First-principles data

[rev-vdW-DF2] amorphous Si2N2O with 1.7 NH2/nm², 3.4 OH/nm² and 3.4 NH/nm², band of the O-H stretch of hydrogen-bonded OH bonded to Si (the higher in wavenumber of 2 such; one mode per cell), 1.2 nm² cell (remark: one small patch, and a learned potential made the glass): mean length of the stretching bonds = 0.980 Å
[r2SCAN + defect scattering theory] Al2Ti (Cmmm, #65), Ti on the Al site, the 2d Al site, with the a axis shorter than b (remark: not checked against measurements; it's magnetic in only some functionals): residual resistivity in the dilute limit (averaged over directions) = 19.1 μΩ cm per at.%, residual resistivity in the dilute limit (along a) = 10.1 μΩ cm per at.%, residual resistivity in the dilute limit (along b) = 18.7 μΩ cm per at.%, residual resistivity in the dilute limit (along c) = 28.6 μΩ cm per at.%
[DFT-r2SCAN] monoclinic hafnium(IV) oxide, substitutional As impurity at the O site, on the 4e site with 3 Hf + 1 O neighbours at a mean 2.19 Å: distance from the As atom to its nearest neighbour, O (charge +5) = 1.79 Å, displacement of the As atom from the lattice site (charge +5) = 1.89 Å, distance from the As atom to its nearest neighbour, O (charge +3) = 1.84 Å, displacement of the As atom from the lattice site (charge +3) = 1.32 Å, distance from the As atom to its nearest neighbour, O (charge +2) = 1.95 Å, displacement of the As atom from the lattice site (charge +2) = 1.52 Å
[HSE06 + a hydrogenic model with r2SCAN's band mass] rhombohedral diantimony tritelluride (R-3m, #166), C interstitial (remark: an unsure finite-size correction; a lower state may be missing; spin-orbit coupling matters here, and is left out; this method missed its lab check): transition level above valence band (0/-1) = 0.00 eV, transition level below conduction band (0/-1) = 0.43 eV, transition level above valence band (-1/-2) = 0.00 eV, transition level below conduction band (-1/-2) = 0.43 eV
[ωB97M-V//ωB97X-D3(BJ)] gaseous VF⁺, cation of: vanadium monofluoride: ground-state spin multiplicity = 4
[r2SCAN-D4//PBE0-D3(BJ)] the gas-phase reaction PH2(NiPr2) → PH + HNiPr2 (remark: not checked against measurements): reaction enthalpy at 298 K = 188.4 kJ/mol
[HSE06 on r2SCAN geometries] a-InGaZnO4, Zn atom (bonded to 4 O; 3.67 Å from the defect) at interstitial H (charge -1; as a hydroxyl; nearest metals Ga at 2.7 Å, In at 2.8 Å, In at 2.8 Å, Zn at 2.9 Å and In at 2.9 Å) (remark: such values missed their lab check; a learned potential made the glass; it may ionize in a larger cell; metals trap two of the electrons, and in HSE06 such forms are almost never as stable as charge +1): quadrupole coupling C_Q of ⁶⁷Zn = 20.4 MHz
[DFT-HSE06] sapphire (aluminum(III) oxide), native O interstitial, charge +2, spin 1, about C1 symmetry, nucleus: O with 4 Al at 1.91 to 2.18 Å and 1 O at 2.11 Å, 2.11 Å from the atom with the most spin (remark: a lower, rearranged state exists; the ground state is unsure): isotropic ¹⁷O hyperfine coupling a = -26.1 MHz, axial ¹⁷O hyperfine coupling b (A∥ = a + 2b) = -51.5 MHz, quadrupole coupling eQVzz/h of ¹⁷O = -9.61 MHz, field-gradient asymmetry η = 0.14, net spin on the atom (in its Voronoi cell) = 0.628 electrons, net s spin on the atom (in its PAW sphere) = 0.011 electrons
[RPBE] Ni cluster with 6 atoms on Mo(110), unreacted with the surface (remark: the same calculation in r2SCAN+rVV10 missed its lab check): energy of the heaped or upright form less the flat-lying form = 1.17 eV
[scalar-relativistic CCSD(T)] neutral Cu atom interacting with a neutral Ir atom in vacuum, lowest electronic state found, relative to the separate atoms (remark: not checked against measurements): interaction energy (0.9 Å apart) = 258.6 eV
[RPBE//r2SCAN+rVV10] a-HfF4, reaction Hf* + 4 F* + HNMe2(g) → Hf vacancy + HfF3(NMe2)(g) + HF(g) at a top Hf atom (originally bonded to 6 F), 1.39 nm² cell (remark: r2SCAN+rVV10 missed its lab check on which materials etch; one site of one small amorphous model): overall reaction energy per atom removed = 1.88 eV
[harmonic transition-state theory on RPBE//rev-vdW-DF2] the reaction CHC* → C2* + H* on Si-terminated Mo5Si3(110) (remark: the barrier may be far too high, as the path may not begin at the reactant's lowest pose): log10 of the forward rate constant in s⁻¹ (200 °C) = -4.7, log10 of the forward rate constant in s⁻¹ (300 °C) = -1.7, log10 of the forward rate constant in s⁻¹ (400 °C) = 0.4, log10 of the backward rate constant in s⁻¹ (300 °C, per site at unit coverages) = 5.8
[r2SCAN+rVV10] methylated amorphous SiO2 (a model of SiOCH), with 2.8 Si-CH3 and 1.4 OH per nm², full inhibitor layer of hexamethyldisilazane (bound by SiMe3(NHSiMe3) + H* → SiC3H9* + SiC3H11N), 1.45 nm² cell, 0.7 molecules per nm² (remark: another form might fill its gaps; one patch of a glass that a learned potential made; the slab may have a lower form): fraction of the surface covered by the molecules' van der Waals spheres = 0.22, diameter of the widest opening = 10.0 Å, mean height of the molecules' top atoms above the surface = 3.5 Å
[HSE06 on r2SCAN geometries] non-crystalline In–Ga–Zn oxide with [In]:[Ga]:[Zn] = 1:3:2, Ga atom (bonded to 4 O; 2.98 Å from the defect) at interstitial H (charge -1; as a hydroxyl; nearest metals Ga at 2.3 Å, Zn at 2.5 Å, Ga at 2.8 Å, Zn at 2.8 Å and Ga at 2.9 Å) (remark: such values missed their lab check; a learned potential made the glass; metals trap two of the electrons, and in HSE06 such forms are almost never as stable as charge +1): quadrupole coupling C_Q of ⁷¹Ga = 19.8 MHz
[scalar-relativistic PBE0] single gas-phase pair of neutral Se atoms, lowest electronic state found, relative to the separate atoms (remark: not checked against measurements): interaction energy (0.6 Å apart) = 1049.1 eV, interaction energy (0.7 Å apart) = 580.4 eV, interaction energy (0.8 Å apart) = 337.6 eV, interaction energy (0.9 Å apart) = 207.7 eV, interaction energy (1 Å apart) = 132.8 eV, interaction energy (1.1 Å apart) = 86.27 eV
[PBEsol ΔSCF on r2SCAN+rVV10 geometries] Si(100)-(2×1), with one F on each dimer atom, C atom (in C5H13AlO; bonded to H, O and 2 C) of reacted AlMe2(OiPr) (turned into C5H13AlFO (with F from the slab, on Si)), coverage 0.85 per nm² (remark: not checked against measurements; other products may be lower; less sure, as electrons probably drifted into a level that the hole pulls down): core-level C 1s binding-energy shift (relative to C bonded to H, O and 2 C in gaseous AlMe2(OiPr)) = 0.81 eV
[LAK on r2SCAN geometries] a-Ga2O3, O atom (bonded to 3 Ga; 2.62 Å from the defect) at interstitial H (charge -1; as H on metal; nearest metals Ga at 1.6 Å, Ga at 2.4 Å, Ga at 2.6 Å, Ga at 2.9 Å and Ga at 2.9 Å) (remark: such values missed their lab check; a learned potential made the glass; the structure isn't a minimum in HSE06; usually not the lowest form at this charge): quadrupole coupling C_Q of ¹⁷O = 5.01 MHz
[HSE06-D3(BJ)//r2SCAN+rVV10 with a CCSD(T) cluster correction] otherwise H-saturated Si(110), reaction Ge2H6(g) → GeH3* + GeH3* (dissociative adsorption) at two bonded surface atoms (bare Ge and bare Ge), 1.25 nm² cell (remark: r2SCAN+rVV10 missed its lab check on barriers): activation barrier (from the adsorbed state) = 0.86 eV, transition-state energy (relative to the separated reactants) = 0.37 eV, overall barrier (largest rise from any state to a later one) = 0.86 eV
[DFT-PBEsol] NaAu2 (Fd-3m, #227), r2SCAN structure: mean Fermi velocity = 10.0 ×10⁵ m/s
[PBE0-D3(BJ) on r2SCAN+rVV10 geometries] hydrogenated amorphous silicon carbon nitride (SiCN:H) with 21 at.% H (model composition Si46N32C26H28), reaction Si-C + HF → Si-F + H-C of one molecule with one Si-C bond, lowest found in a search over such bonds (remark: barely checked against measurements; the glass is a bond-switching model; this glass's gap and easiest reactions may be those of defects; probably about 0.2 eV too low, to judge by coupled cluster on molecules): transition-state energy (relative to the free gas and the empty glass) = 0.30 eV
[DFT-r2SCAN] Ta-doped InGaZnO4 (R3m, 25% of Ga sites substituted, 3.1×10²¹ cm⁻³), crystal with Ga and Zn in separate layers, periodic array of neutral dopants, at the undoped r2SCAN lattice, no spin-orbit coupling (remark: not checked against measurements; dopant states pin the Fermi level, so the carrier count is an estimate): shift of the valence band edge on doping (aligned at the host's cores) = -0.212 eV, spectral weight kept by the valence band edge = 92 %, share of the valence band edge on Ta = 0.8 %, spin splitting of the valence band edge (minority minus majority) = 0.014 eV, shift of the conduction band edge on doping (aligned at the host's cores) = -0.037 eV, spectral weight kept by the conduction band edge = 96 %
[scalar-relativistic r2SCAN] neutral Sc atom interacting with a neutral Ta atom in vacuum, lowest electronic state found, spin-unrestricted: expectation value of S² (0.7 Å apart) = 0.00, expectation value of S² (0.8 Å apart) = 0.00, expectation value of S² (0.9 Å apart) = 2.01, expectation value of S² (1 Å apart) = 2.01, expectation value of S² (1.1 Å apart) = 2.01, expectation value of S² (1.2 Å apart) = 2.01
[ωB97M-V/C-PCM//B3LYP-D4] the aqueous cleavage of the Hf-O bond of Hf(OH)3-OHf(OH)3 (a cluster model of HfO2) by HF2⁻, 1 further explicit water, etchant at 1 mol/L, a path on which the metal first binds the new group (remark: this method missed its lab check; in ωB97M-V/SMD it lies below a neighboring minimum, so is no barrier from that side; includes the metal's uptake of water; the metal may hold too few waters; with so few waters the separated reactants lie too high, so the etchant seems too reactive; forms with a further bridge, which can be much lower, were left out): Gibbs energy of the first transition state relative to the separated reactants (Hf-F forms, 25 °C) = -32.5 kJ/mol
[RPBE//rev-vdW-DF2] reaction Ru(PhEt)(chd)* → Ru(cyclo[C(CHCH3)CHCHCHCHCH])(chd)* + H* on Ru(0001) precovered with 1.3 PhEt per nm², 1.59 nm² cell, PhEt: ethylbenzene, chd: 1,3-cyclohexadiene: energy of the transition state less that on the clean surface, both relative to the gas = 1.37 eV